Calculated properties

With HSE, we obtain for a defect pair of a Ti-for-Hf substitution and a Zr-for-Hf substitution (Ti_Hf–Zr_Hf) in ferroelectric orthorhombic HfO2 (charge +1, spin 1/2, about C1 symmetry, nucleus: Ti with 7 O at 1.88 to 2.27 Å, part of the defect, 2.15 Å from the atom with the most spin) (remark: a lower, rearranged state exists; the electron may be partly the host's own) a Voronoi spin population of the atom of -0.038 electrons, a PAW-sphere s spin population of the atom of -0.002 electrons, an atomic p spin population ρp (PAW sphere) of -0.003 electrons and a Nd↑ − Nd↓ in the atom's PAW sphere of -0.036 electrons.

Calculations on interstitial O near the interface of amorphous La2O3 on amorphous SiO2 (5.3 Å into the amorphous La2O3 from interface 1, bonded to 3 La + 1 O at charge +2, bonded to 4 La at charge -2) with HSE (remark: one site in one model; the defect moves or rebonds away from this site) yield a spin-only total magnetic moment of the supercell, charge state -2 of 0.00 μ_B, a shortest bond length of the O atom, to La, charge state -2 of 2.335 Å and a Q(O) from IAO analysis, charge state -2 of -0.73 e.

Calculations on a single H₂O (molecular or dissociated into 2 OH) in a-GaZnO (Ga:Zn = 1:2) (at a site beside a void where it rests at charge 0 as two hydroxyls, with O bonded to Ga at 1.98 Å, Zn at 2.06 Å, Zn at 2.11 Å, and O bonded to Zn at 2.03 Å, Zn at 2.08 Å, Zn at 2.09 Å, Fermi level at the conduction band minimum, against water vapour) with r²SCAN (remark: a learned potential made the glass; not checked against measurements, and a related check on crystals missed; without dispersion; one site in one model) yield a formation energy of the defect in the 0 charge state of -1.53 eV.

With binary-encounter-Bethe (BEB) theory on G0W0 levels//ωB97X-D3(BJ), we obtain for gaseous YCl2(OMe) (name: dichloro(methoxo)yttrium) (remark: not checked against measurements) a Maxwell-averaged electron ionisation rate coefficient ⟨σv⟩ at Te = 2 eV of 3.7e-16 m³/s, a Maxwell-averaged electron ionisation rate coefficient ⟨σv⟩ at Te = 3 eV of 3.4e-15 m³/s, a Maxwell-averaged electron ionisation rate coefficient ⟨σv⟩ at Te = 5 eV of 2.3e-14 m³/s and a Maxwell-averaged electron ionisation rate coefficient ⟨σv⟩ at Te = 10 eV of 1.2e-13 m³/s.

Calculations on one impact of a neutral 25 eV Kr atom on Si(100)-(2×1), with one Cl on each dimer atom (incident along the normal, aimed at a point 0.1 Å from the highest Si atom, on a line that passes 0.75 Å from Cl 1.9 Å above the top and 0.10 Å from Si at the top, slab at 0 K, at the moment of the greatest force on the projectile) with r²SCAN (remark: not checked against measurements; one trajectory, not a mean) yield a potential energy relative to the slab at rest and the projectile at infinity of 7.79 eV.

With r2SCAN+rVV10//rev-vdW-DF2, we obtain for solid B3N3Cl6 (SMILES ClB1N(Cl)B(Cl)N(Cl)B(Cl)N1Cl) (molecular crystal, space group R3, 1 formula unit per primitive cell) (remark: the same calculation in rev-vdW-DF2 missed its lab check on differences between like compounds; melting and decomposition are ignored) a log10 of the 25 °C saturation vapor pressure in Pa of -2.9, a log10 of the 75 °C saturation vapor pressure in Pa of -0.3, a log10 of the 125 °C saturation vapor pressure in Pa of 1.7, a log10 of the 175 °C saturation vapor pressure in Pa of 3.2 and a sublimation temperature T_sub at a vapour pressure of 1 mmHg of 411 K.

With DD-PBE0 on HSE06 geometries, we obtain for a Ta-for-Ga substitution (Ta_Ga) in beta-Ga2O3 [No. 12] (charge +1, spin 1/2, on the Ga site with 6 O at a mean 2.00 Å, about Cs symmetry, nucleus: O with 4 Ga at 1.87 to 2.09 Å, 3.66 Å from the atom with the most spin, mean of 2 alike) (remark: sensitive to the k-mesh) a ¹⁷O A_iso of -5.20 MHz, an anisotropic ¹⁷O hyperfine coupling constant b (A∥ = a + 2b) of -0.64 MHz, a CQ(¹⁷O) of -2.40 MHz and a Voronoi spin population of the atom of 0.004 electrons.

With rev-vdW-DF2, we obtain for Mg substituting for Si at the coincidence interface of Si-terminated CoSi2(111) with two sheets of graphene (one solute atom in 1.10 nm², cells matched 3:7 at the surfaces, in-plane twist 10.9°, graphene strains 0.1% and 0.1%) (remark: the same calculation in r2SCAN missed its lab check; an idealized interface, with no sites tried inside the graphene) a Rice-Wang change in cleavage work per impurity atom (negative when embrittling), impurity left on the CoSi2 side of the cleaved interface of 0.12 eV.

With HSE, we obtain for La on Hf's site in a stack of amorphous HfO2 between TiN(001) electrodes (2.5 Å from the electrode's outer plane at interface 1, at a site bonded to 1 N + 5 O, 8.6×10¹³ per cm²) (remark: one site in one model) a number of electrons transferred from the defect to the electrode (Bader) of -0.42 and a Bader charge of the La atom of 2.09 e.

With r2SCAN with HSE06 band edges + a hydrogenic model with r2SCAN's band mass, we obtain for a Si-for-As substitution (Si_As) in ordered Ga0.875Al0.125As [No. 216] (ordered alloy, 16e Wyckoff site, 4-fold Ga coordination, average bond length 2.46 Å) (remark: spin-orbit coupling matters here, and is left out; this method missed its lab check) a (-1/0) level relative to the valence band maximum of 0.04 eV and a (-1/0) level's depth below the conduction band minimum of 1.45 eV.

With optB86b-vdW on r2SCAN geometries, we obtain for Rh on a lattice site (Rh_Ru) in Ru [No. 194] (remark: not checked against measurements) an E_sol(Rh) vs. bulk Rh of -0.02 eV.

With RPBE on r2SCAN geometries, we obtain for yttrium impurity atoms dissolved in Mo3Si [No. 223] (element-rich limits at μi = μi(pure element) or where a vacancy formation energy reaches zero, other compounds neglected) (remark: the same calculation in r2SCAN missed its lab check) a Mo-rich equilibrium activation enthalpy of diffusion via V_Mo, with its most stable site as the zero of energy of 4.50 eV and an activation energy for Mo-vacancy-mediated diffusion at equilibrium under Si-rich conditions, referenced to the most stable site of 4.09 eV.

With binary-encounter-Bethe (BEB) theory on Hartree-Fock orbitals with an ωB97M-V threshold, we obtain for gaseous GaMe2(iPr-amd) (name: (N,N'-diisopropylacetamidinato)dimethylgallium) (remark: this method missed its lab check) a peak total electron-impact ionisation cross-section of 32.8 Å².

Calculations on a defect pair of a Mg-for-Al substitution and a Zn-for-Al substitution (Mg_Al–Zn_Al) in AlN (charge 0, spin 1, about Cs symmetry, nucleus: Mg with 4 N at 2.00 to 2.06 Å, part of the defect, 2.06 Å from the atom with the most spin) with PBEsol on HSE06 geometries (remark: the isotropic part lacks core polarization) yield an isotropic HFCC of magnesium-25 of 1.85 MHz and an anisotropic ²⁵Mg hyperfine coupling constant b (A∥ = a + 2b) of -0.47 MHz.

Calculations on the homogeneous gas reaction in which RhF6 and Zn(C2H5)2 swap ligands to yield Rh(C2H5)F5 and Zn(C2H5)F with ωB97M-V//ωB97X-D3(BJ) (remark: not checked against measurements) yield a H(TS) − H(separated reactants) at 298 K, quartet path, step 2 of 2 of -433.8 kJ/mol.

Calculations on a V_O–2H complex near the interface of SiO2 on the polar GaN faces (depth 2.5 Å in a-SiO2 from interface 1 with the Ga face (0001) of GaN) with HISS (remark: one site in one model; the defect moves or rebonds away from this site; not checked against measurements) yield an energy of reaction for passivation, with the atomic chemical potential fixed by H2 molecules and EF at the centre of the GaN band gap (negative if energy is released) of -1.23 eV.

Calculations on the gas-phase dissociative ionization e⁻ + IrCp(N2) → Ir(N2) + Cp⁺ + 2 e⁻ with CCSD(T)//ωB97X-D3(BJ) (remark: not checked against measurements) yield a minimum energy thermochemically required for the reaction at 0 K of 11.96 eV.

With rev-vdW-DF2//r2SCAN+rVV10, we obtain for a neutral Se atom on Ge's site in (110) face of germanium capped with chlorine atoms (A = 1.36 nm² per surface cell) (remark: r2SCAN+rVV10 missed its lab check; includes a rearrangement of the surface; includes the strain of a crowded layer) a segregation energy from the sixth atomic layer to the third atomic layer, negative if favourable of -0.55 eV.

Calculations on an O atom (bonded to 1 In, 1 Ga and 2 Zn; 2.85 Å from the defect) at an O vacancy holding one H (charge +1; as H on metal; the missing O was bonded to 3 In and 1 Zn; nearest metals In at 2.0 Å, Zn at 2.0 Å, In at 2.3 Å, In at 2.4 Å and Ga at 3.2 Å) in non-crystalline In–Ga–Zn oxide with [In]:[Ga]:[Zn] = 2:1:1 with r²SCAN (remark: such values missed their lab check; a learned potential made the glass) yield an electric quadrupole coupling constant C_Q of the O-17 nucleus of 3.46 MHz and a quadrupolar asymmetry of 0.38.

Calculations on a primary knock-on arsenic atom in ordered In0.5Ga0.5As (CuAu-ordered ZB, knock-on atom with 2 Ga and 2 In neighbours, 144-atom box at 0 K, recoil direction [0.53 -1 -0.79], 57° off the nearest bond, undeflected path passing 1.5 Å from the In atom 4.7 Å ahead, single 11.9 eV recoil run) with RPBE on r2SCAN geometries (remark: not checked against measurements) yield an E_stored (relaxed defect configuration) of 5.13 eV.

Calculations on Sc on Zr's site next to a vacancy of O in monoclinic ZrO2 [P21/c] (charge +2, spin 1/2, on the O site with 3 Zr at a mean 2.09 Å, about C1 symmetry, nucleus: O with 1 Sc at 2.17 Å and 2 Zr at 2.22 to 2.36 Å, with the most spin) with r2SCAN on HSE06 geometries yield a CQ(¹⁷O) of -11.6 MHz and a Voronoi spin population of the atom of 0.695 electrons.

Calculations on a Ca-for-Si substitution (Ca_Si) in 4H-SiC (4H polytype, charge -1, spin 1/2, on the quasi-cubic site of Si, about Cs symmetry, nucleus: C with 3 Si at 1.84 to 1.86 Å and 1 Ca at 2.23 Å, with the most spin) with PBEsol on HSE06 geometries yield an isotropic HFCC for ¹³C of 42.1 MHz, a ¹³C anisotropic hyperfine parameter b (A∥ = a + 2b) of 42.3 MHz and a Voronoi spin population of the atom of 0.448 electrons.

With HSE06 + transition-state theory with a kT/h prefactor, we obtain for a Ge dangling bond (backed by two Ge and one Si) near the interface of SiO2 on relaxed Si0.25Ge0.75(001) (0.5 Å into the Si0.25Ge0.75 from interface 2, total charge +1, reaction: Ge-H → bare Ge + H in a nearby bond) (remark: one path at one site in one model; the products have a lower arrangement; this method missed its lab check) a log10 of the reverse-reaction rate per second with zero-point vibrational energy correction, 125 °C of 5.3 and a log10 of the reverse-reaction rate per second with zero-point vibrational energy correction, 400 °C of 8.6.

With r²SCAN, we obtain for F on O's site next to interstitial H in alpha-SnO [P4/nmm] (charge +2, C1 symmetry, atom: the defect's F, with 4 Sn, 4 O and 1 H as neighbours) a largest wavenumber from the one-atom partial Hessian (rest of the lattice frozen) of 327 cm-1, an Einstein wavenumber along the intermediate principal axis (all other atoms fixed) of 224 cm-1 and an Einstein-oscillator wavenumber ν̃_E for one atom vibrating along its axis of smallest force constant in an otherwise rigid lattice of 150 cm-1.

Calculations on gaseous W(CO)5(SMe2) (name: pentacarbonyl(dimethyl sulfide)tungsten) with ωB97X-D3(BJ) yield a distance from the W centre to the nearest ligand C atom of 2.002 Å, a longest centre–ligand distance r_max(W–C) of 2.065 Å, a d(W–S) of 2.528 Å, a smallest ∠(C–W–C) of 89 deg, a maximum C-W-C angle of 179 deg and a min ∠C-W-S of 89 deg.

With PBEsol (partly with r2SCAN force constants) + T-matrix and Boltzmann transport, we obtain for interstitial P in bixbyite In2O3 [Ia-3] (charge +5, no free-carrier scattering) (remark: the same calculation in r2SCAN missed its lab check on dopants that give free carriers; the defect's scattering is probably a little low; rough, as an atom is too loosely held to be harmonic) a number density of defects degrading the 300 K lattice thermal conductivity by 10% of 2.5e+18 cm^-3 and a number density of defects degrading the 300 K lattice thermal conductivity by 50% of 3.6e+19 cm^-3.

With r²SCAN, we obtain for a defect pair of C on a lattice site and P on a lattice site (C_Ge–P_Ge) in Ge (N↑ − N↓ equivalent to 1 μB at q = 0 and 0 μB at q = -1) (remark: the pair isn't bound at some charges; this method missed its lab check) a (-1/0) level relative to the valence band maximum of 0.40 eV and a (-1/0) level's depth below the conduction band minimum of 0.05 eV.

Calculations on an I atom (bonded to Si, and to Ta of the surface; one of 2 alike) of intact adsorbed SiH2I2 on distorted, bare (100) slab of cubic TaN (adsorbed at a surface density of 0.65 × 10¹⁴ per cm²) with r2SCAN+rVV10 (remark: the thin slab distorts; the surface is metastable, as it has a lower form; at best metastable, as a reacted form is lower) yield a bond distance R(I–Si) of 2.80 Å, an adsorbate–surface I–Ta bond length of 2.94 Å and a vertical offset Δz from the highest non-H atom of the pre-adsorption surface of 2.3 Å.

With rev-vdW-DF2, we obtain for the band of the O-H stretch of weakly hydrogen-bonded OH bonded to two Al (the higher in wavenumber of 2 such; one mode per cell) at the reacting site before the step O-SiMe3* + ZnEt2 → O-ZnEt* + SiMe3Et (earlier: SiMe3(NMe2) binds at O-H and loses NMe2 as HNMe2) on hydroxylated α-Al2O3(0001), with 15.3 bridging OH per nm² (1.4 nm² cell) (remark: such values missed their lab check in r2SCAN+rVV10) a harmonic frequency ω of 3753 cm-1.

With one-shot HSE06 on r2SCAN+rVV10 orbitals and geometries, we obtain for a free-standing (010) film of 6 cation layers cut from polar orthorhombic (Pca21) Hf0.5Zr0.5O2 (polar axis c, Hf and Zr in alternate planes, 2×1 cell, bare, doped with 2 Y for Hf and 1 O vacancy per 53 Å² cell, dopants in the second cation layer) (remark: not checked against measurements; includes a move of the O vacancy to the surface) a solution energy relative to bixbyite Y2O3 and monoclinic HfO2 of -0.073 eV per Y.

With DD-PBE0, we obtain for Cl at an interstitial site in amorphous In-Ga-Zn oxide (In:Ga:Zn = 10:1:1 at. ratio) (remark: a learned potential made the glass; not checked against measurements; a lower hop is often missed; one hop doesn't show how mobile it is) a standard deviation across sites of the lowest single-hop activation energy of Cl, charge -1 of 0.65 eV.

Calculations on the etch step (*O)3SiF + H2O(g) → (*O)2SiF(OH) + *OH (H2O breaking the Si-O back bond; once the site has reacted with 1 HF) on bare siloxane-reconstructed α-quartz SiO2(0001) (simulation cell of 1.44 nm²) with transition-state theory on RPBE//r2SCAN+rVV10 (remark: r2SCAN+rVV10 missed its lab check on barriers) yield a log10 of the elementary-step rate per free surface site in s⁻¹ from the gas at p = 1 Torr and T = 25 °C of -20.9, a log10 of the elementary-step rate per free surface site in s⁻¹ from the gas at p = 1 Torr and T = 250 °C of -11.0 and a log10 of the elementary-step rate per free surface site in s⁻¹ from the gas at p = 1 Torr and T = 600 °C of -5.7.